## Hf2AgZn6 (P6/mmm)
DFT-r2SCAN results
ε″ (interband, 0.5 eV): 60
ε″ (interband, 0.75 eV): 45
ε″ (interband, 1 eV): 29
ε″ (interband, 1.25 eV): 20
ε″ (interband, 1.5 eV): 19
ε″ (interband, 2 eV): 20

## YGeSi (Cmcm)
DFT-r2SCAN results
ε″ (interband, 3 eV): 12
ε″ (interband, 5 eV): 10

## HfPtZn2 (Cmcm)
DFT-r2SCAN results
ε″ (interband, 3 eV): 12
ε″ (interband, 5 eV): 7.3

## La2ScRh3As4 (P-4m2)
DFT-r2SCAN results
ε″ (interband, 0.5 eV): 50
ε″ (interband, 0.75 eV): 22
ε″ (interband, 1 eV): 15
ε″ (interband, 1.25 eV): 15
ε″ (interband, 1.5 eV): 13
ε″ (interband, 2 eV): 12

## Bi₂SnGa₂ (P4/mbm)
r2SCAN+rVV10 results
ε″ (interband, 0.5 eV): 132
ε″ (interband, 0.75 eV): 97
ε″ (interband, 1 eV): 89
ε″ (interband, 1.25 eV): 71
ε″ (interband, 1.5 eV): 46
ε″ (interband, 2 eV): 28

## AgRhMg₂ (P4/mmm)
DFT-r2SCAN results
ε″ (interband, 0.5 eV): 39
ε″ (interband, 0.75 eV): 55
ε″ (interband, 1 eV): 30
ε″ (interband, 1.25 eV): 20
ε″ (interband, 1.5 eV): 17
ε″ (interband, 2 eV): 11

## In₈MgLa₂ (P4/mmm)
DFT-r2SCAN results
ε″ (interband, 0.5 eV): 97
ε″ (interband, 0.75 eV): 62
ε″ (interband, 1 eV): 50
ε″ (interband, 1.25 eV): 40
ε″ (interband, 1.5 eV): 35
ε″ (interband, 2 eV): 19

## Zr₃Mg₃Sc (P6₃/m)
DFT-r2SCAN results
ε″ (interband, 0.5 eV): 49
ε″ (interband, 0.75 eV): 51
ε″ (interband, 1 eV): 42
ε″ (interband, 1.25 eV): 33
ε″ (interband, 1.5 eV): 30
ε″ (interband, 2 eV): 25

## ZrGdSb (I4/mmm)
r2SCAN+rVV10 results
ε″ (interband, 3 eV): 11
ε″ (interband, 5 eV): 8.8

## Co2Rh4GaAl (P4/mmm)
DFT-r2SCAN results
ε″ (interband, 3 eV): 18
ε″ (interband, 5 eV): 6.1

## Cu₃Pt₄Rh (I4/mmm)
DFT-r2SCAN results
ε″ (interband, 0.5 eV): 159
ε″ (interband, 0.75 eV): 94
ε″ (interband, 1 eV): 95
ε″ (interband, 1.25 eV): 52
ε″ (interband, 1.5 eV): 38
ε″ (interband, 2 eV): 25

## InZrCu₂ (Fm3̄m)
DFT-r2SCAN results
ε″ (interband, 3 eV): 12
ε″ (interband, 5 eV): 17

## HfTi5C3 (C2/m)
DFT-r2SCAN results
ε″ (interband, 0.5 eV): 23
ε″ (interband, 0.75 eV): 22
ε″ (interband, 1 eV): 24
ε″ (interband, 1.25 eV): 20
ε″ (interband, 1.5 eV): 15
ε″ (interband, 2 eV): 13

## Ni₂LaP₂ (P4/nmm)
DFT-r2SCAN results
ε″ (interband, 3 eV): 11
ε″ (interband, 5 eV): 11

## ZnCu₃Nb₂ (P6₃/mmc)
DFT-r2SCAN results
ε″ (interband, 3 eV): 14
ε″ (interband, 5 eV): 6.7

## AlPtTa (I4mm)
DFT-r2SCAN results
ε″ (interband, 0.5 eV): 1.2
ε″ (interband, 0.75 eV): 22
ε″ (interband, 1 eV): 33
ε″ (interband, 1.25 eV): 38
ε″ (interband, 1.5 eV): 30
ε″ (interband, 2 eV): 25

## AlTi₃C (Cmcm)
DFT-r2SCAN results
ε″ (interband, 3 eV): 14
ε″ (interband, 5 eV): 10

## Al₃FeBa (Pm3̄m)
DFT-r2SCAN results
ε″ (interband, 3 eV): 17
ε″ (interband, 5 eV): 7.0

## Ga₂Ca₃Si₄ (C2/m)
DFT-r2SCAN results
ε″ (interband, 0.5 eV): 26
ε″ (interband, 0.75 eV): 31
ε″ (interband, 1 eV): 22
ε″ (interband, 1.25 eV): 19
ε″ (interband, 1.5 eV): 10
ε″ (interband, 2 eV): 5.7

## Zr₂PS (R3m)
DFT-r2SCAN results
ε″ (interband, 0.5 eV): 36
ε″ (interband, 0.75 eV): 46
ε″ (interband, 1 eV): 34
ε″ (interband, 1.25 eV): 24
ε″ (interband, 1.5 eV): 22
ε″ (interband, 2 eV): 18

## SmCu4Ag (F-43m)
DFT-r2SCAN results
ε″ (interband, 0.5 eV): 166
ε″ (interband, 0.75 eV): 53
ε″ (interband, 1 eV): 29
ε″ (interband, 1.25 eV): 10
ε″ (interband, 1.5 eV): 7.8
ε″ (interband, 2 eV): 20

## GaMg₂SrSi (I4mm)
DFT-r2SCAN results
ε″ (interband, 0.5 eV): 8.5
ε″ (interband, 0.75 eV): 4.3
ε″ (interband, 1 eV): 6.6
ε″ (interband, 1.25 eV): 17
ε″ (interband, 1.5 eV): 22
ε″ (interband, 2 eV): 22

## Cu₂CeLaGe₂ (P3̄m1)
DFT-r2SCAN results
ε″ (interband, 0.5 eV): 8.4
ε″ (interband, 0.75 eV): 12
ε″ (interband, 1 eV): 31
ε″ (interband, 1.25 eV): 32
ε″ (interband, 1.5 eV): 23
ε″ (interband, 2 eV): 15

## GaZnSc (P6₃/mmc)
DFT-r2SCAN results
ε″ (interband, 0.5 eV): 66
ε″ (interband, 0.75 eV): 25
ε″ (interband, 1 eV): 20
ε″ (interband, 1.25 eV): 21
ε″ (interband, 1.5 eV): 20
ε″ (interband, 2 eV): 13

## Y₆AsTe₂Se₃ (C2/m)
r2SCAN+rVV10 results
ε″ (interband, 0.5 eV): 67
ε″ (interband, 0.75 eV): 48
ε″ (interband, 1 eV): 21
ε″ (interband, 1.25 eV): 12
ε″ (interband, 1.5 eV): 7.2
ε″ (interband, 2 eV): 3.6

## Nb₂TaSi₆ (C222)
DFT-r2SCAN results
ε″ (interband, 0.5 eV): 39
ε″ (interband, 0.75 eV): 12
ε″ (interband, 1 eV): 10
ε″ (interband, 1.25 eV): 13
ε″ (interband, 1.5 eV): 17
ε″ (interband, 2 eV): 16

## Li₄Si₂H (Cmmm)
DFT-r2SCAN results
ε″ (interband, 3 eV): 9.5
ε″ (interband, 5 eV): 11

## Mo₂WV₅ (Pbam)
DFT-r2SCAN results
ε″ (interband, 3 eV): 25
ε″ (interband, 5 eV): 14

## GaIn₃Rh₃ (R3̄m)
DFT-r2SCAN results
ε″ (interband, 3 eV): 6.8
ε″ (interband, 5 eV): 8.5

## SnAg₂SrSi (I4mm)
DFT-r2SCAN results
ε″ (interband, 3 eV): 13
ε″ (interband, 5 eV): 6.4

## europium oxyiodide (EuOI) (P4/nmm)
r2SCAN+rVV10 results
ε″ (interband, 0.5 eV): 6.3
ε″ (interband, 0.75 eV): 4.2
ε″ (interband, 1 eV): 2.4
ε″ (interband, 1.25 eV): 1.5
ε″ (interband, 1.5 eV): 1.0
ε″ (interband, 2 eV): 0.32

## Hf₂MgP₃ (P3̄m1)
DFT-r2SCAN results
ε″ (interband, 0.5 eV): 9.1
ε″ (interband, 0.75 eV): 10
ε″ (interband, 1 eV): 9.7
ε″ (interband, 1.25 eV): 9.9
ε″ (interband, 1.5 eV): 12
ε″ (interband, 2 eV): 8.0